Calculated properties

[r²SCAN+rVV10] hydroxylated m-ZrO2(-111) with 4.5 bridging OH/nm², MoO2Cl2 adsorbed on a full inhibitor layer of acetic acid (bound by AcOH + OH* → C2H3O2* + H2O; 4.5 per nm²), less one molecule per cell,, 1.33 nm² periodic slab model: d_min(O_molecule–Zr_surface) = 2.52 angstrom, d_min(Cl_molecule–Zr_surface) = 2.67 angstrom, d_min(Mo_molecule–O_surface) = 1.96 angstrom, z(Mo, precursor) − z(top heavy atom, undisturbed layer) = -1.4 angstrom, adsorbate net charge from Bader analysis = -0.29 e